DFT results

Compound & Space group & Case & Method & Remark & Result \\
\hline
WS2 & P6_3/mmc, #194 & 2H polytype, in shear on (10-10) along [-12-10], other stresses relaxed & r2SCAN+rVV10 & not checked against measurements; approximate; only a few wavevectors were tested & critical true stress σc (elastic instability occurs first) 11.4 GPa; engineering shear strain γ at first instability 13.9 % \\
Ru & Fm-3m, #225 & in compression along [110], other stresses relaxed & DFT-r2SCAN & not checked against measurements; approximate; only a few wavevectors were tested & σ_true at first loss of stability (by phonon softening) 52.5 GPa; engineering compression strain at which the crystal first becomes unstable 7.5 % \\
Co & P6_3/mmc, #194 & in biaxial tension in (10-10), equal strains in the plane, free along its normal & DFT-PBEsol & not checked against measurements; approximate; only a few wavevectors were tested & σ_true at first loss of stability (by phonon softening) 21.1 GPa; nominal biaxial strain at the first lattice instability 6.8 % \\
PtAl2 & Fm-3m, #225 & fluorite-type structure, in compression along [100], other stresses relaxed & DFT-r2SCAN & not checked against measurements; approximate; only a few wavevectors were tested & critical true stress σc (elastic instability occurs first) 15.3 GPa; engineering compression strain at which the crystal first becomes unstable 10.1 % \\